At the r²SCAN+rVV10 level, SnAgF₆ (#2) shows a net magnetic moment μ of 0.0 Bohr magnetons per atom.
According to r2SCAN, LaNi4Zn (P-6m2) has a net magnetic moment μ of 0.0 Bohr magnetons per atom.
At the r2SCAN level, ZnMgBaAs₂ (#119) shows a net magnetic moment μ of 0.0 Bohr magnetons per atom.
At the r2SCAN level, ReMnB (Fmmm) shows a net magnetic moment μ of 0.0 Bohr magnetons per atom.
According to PBE, LaIrGe (P213) has a net magnetic moment μ of 0.0 Bohr magnetons per atom.
At the r2SCAN level, RhFeO₄ (#65) shows a net magnetic moment μ of 0.0 Bohr magnetons per atom.
At the PBE level, TbK₃Se₃ (#160) (remark: 4f moments left out) shows a net magnetic moment μ of 0.0 Bohr magnetons per atom.
At the r2SCAN level, Cu₂KIBr₂ (#115) shows a net magnetic moment μ of 0.0 Bohr magnetons per atom.